Simulation summary

| formula | system | method | remark | result |
|---|---|---|---|---|
| GeO2 (amorphous) | one N2 molecule | transition-state theory on PBE0-D3(BJ) on r²SCAN+rVV10 geometries | not checked against measurements; a learned potential made the glass; uncertain by an order of magnitude or more; a real film may be far more permeable; in some cells the top is approximate, as no saddle converged | 5-cell median of log₁₀ permeability at 25 °C in the dilute limit, with permeability in mol·m/(m²·s·Pa) -29.0; 5-cell median of log₁₀ permeability at 200 °C in the dilute limit, with permeability in mol·m/(m²·s·Pa) -23.9; 5-cell median of log₁₀ permeability at 400 °C in the dilute limit, with permeability in mol·m/(m²·s·Pa) -21.2 |
| Al3O3N (amorphous) | one triplet O2 molecule | transition-state theory on r²SCAN on r²SCAN+rVV10 geometries | not checked against measurements; a learned potential made the glass; the search can miss sites where the gas takes an electron or reacts; for the intact gas, which may also react with the glass; may be too low, as a cell with no path isn't counted; uncertain by an order of magnitude or more; a real film may be far more permeable; in some cells the gas reacts beyond the saddle, or the gas is partly an ion, which semilocal DFT favours, or some of the gas's spin passes to the glass, or the barrier is only a lower bound for its path, or a lower path may be missing | 4-cell median of log₁₀ permeability at 25 °C in the dilute limit, with permeability in mol·m/(m²·s·Pa) -98.1; 4-cell median of log₁₀ permeability at 200 °C in the dilute limit, with permeability in mol·m/(m²·s·Pa) -67.8; 4-cell median of log₁₀ permeability at 400 °C in the dilute limit, with permeability in mol·m/(m²·s·Pa) -52.3 |